First-principles data

Calculations on Co5Ni2SiGe3 in P-6m2, no. 187 (pressure: 6 GPa) with r2SCAN yield a density of states within about 0.4 eV of the Fermi level of 0.647 states/eV per atom, a spin polarisation near the Fermi level of -29.80 % and a largest spin moment on one atom of 1.283 μB.
With PBEsol, we obtain for Au3InSn4 in P-3m1, no. 164 ((11-20)-plane biaxial strain: -2.25%) a density of states within about 0.4 eV of the Fermi level of 0.414 states/eV per atom, an energy relative to the unstrained cell of 5.365 meV/atom and a mean in-plane stress, positive in tension of -1.622 GPa.
Calculations on Pt5AgCu3Al3 in P2/m, no. 10 ((100)-plane biaxial strain: -2%) with RPBE yield a density of states within about 0.4 eV of the Fermi level of 0.216 states/eV per atom.
Calculations on MnCoNi2 in Pmmm, no. 47 (under uniaxial strain of -1.2% in the [100] direction) with WC yield a density of states within about 0.4 eV of the Fermi level of 1.240 states/eV per atom and a largest spin moment on one atom of 2.749 μB.
Calculations on Nb2WMoS8 in Cm (-2.4% biaxial strain in the (100) plane) with PBE+D3(BJ) (remark: doubtful) yield a density of states within about 0.4 eV of the Fermi level of 0.440 states/eV per atom.
Calculations on Cr6PSb5 in R32, no. 155 with PBEsol yield a density of states within about 0.4 eV of the Fermi level of 0.643 states/eV per atom, a spin polarisation near the Fermi level of 17.79 % and a largest spin moment on one atom of 2.198 μB.
With PBE, we obtain for Fe2SnSi in P-6m2, no. 187 (pressure: 9 GPa) a density of states within about 0.4 eV of the Fermi level of 0.888 states/eV per atom, a spin polarisation near the Fermi level of -59.17 % and a largest spin moment on one atom of 1.122 μB.
With LDA (VWN)+SOC, we obtain for ZrPt3Se8 in P2/m (+1.6% biaxial strain in the (001) plane) a density of states within about 0.4 eV of the Fermi level of 0.298 states/eV per atom.
Calculations on Ta6Cr7 in R-3m, no. 166 with LDA yield a density of states within about 0.4 eV of the Fermi level of 0.912 states/eV per atom.
With optB88-vdW, we obtain for Mo3ReTe8 in Pmm2, no. 25 a density of states within about 0.4 eV of the Fermi level of 0.274 states/eV per atom.
With PBE, we obtain for Cs2LaTa2O8 in P4/mmm, no. 123 (remark: doubtful: the average over energy may be far from the value at the Fermi level itself, and can even change the other way) a density of states within about 0.4 eV of the Fermi level of 0.379 states/eV per atom.
Calculations on Sr5Bi3 in P63/mcm with r2SCAN yield a density of states within about 0.4 eV of the Fermi level of 0.272 states/eV per atom.